{"compound": "Al13 Ba7", "space_group": "P-3m1", "system": "Hg(Al) defect (11-fold site), 1 out of 26", "method": "r2SCAN+SOC", "remark": "doubtful: it includes the strain energy of another functional's geometry", "substitution energy E_sub [eV]": -0.29}
{"compound": "Ge1 O4 Sn1", "space_group": "Pmmm", "system": "Bi(Sn) defect (site 2 of 2), 1 out of 6", "method": "r2SCAN", "substitution energy E_sub [eV]": 4.07}
{"compound": "Cu5 Ga7 Sc1", "space_group": "Cm", "system": "Al(Ga) defect (next to 4 Cu, 9 Ga and 1 Sc), 1 out of 14", "method": "PET-MAD-S 1.6 (machine-learned potential)", "substitution energy E_sub [eV]": -0.11}
{"compound": "Cd1 Hg2 S2 Se1", "space_group": "Cmc2_1", "system": "P(S) defect, 1 out of 12", "method": "r2SCAN-L", "remark": "doubtful: it includes the strain energy of another functional's geometry", "substitution energy E_sub [eV]": 1.68}
{"compound": "Ga6 Mg1 Zr1", "space_group": "P4/mmm", "system": "Hg(Ga) defect (site 2 of 2), 1 out of 24", "method": "WC", "remark": "doubtful: it includes the strain energy of another functional's geometry", "substitution energy E_sub [eV]": -0.16}
{"compound": "CsCl-type TiRu", "system": "Pb(Ru) defect, 1 out of 16", "method": "HSE06", "substitution energy E_sub [eV]": 4.20}
{"compound": "purple plague (AuAl2)", "space_group": "Fm-3m", "system": "Pt(Al) defect, 1 out of 16", "method": "r2SCAN", "substitution energy E_sub [eV]": 0.84}
{"compound": "ZrSiO4", "space_group": "I41/amd", "system": "Li substituting for Si, 1 in 6", "method": "PBEsol", "substitution energy E_sub [eV]": 10.67}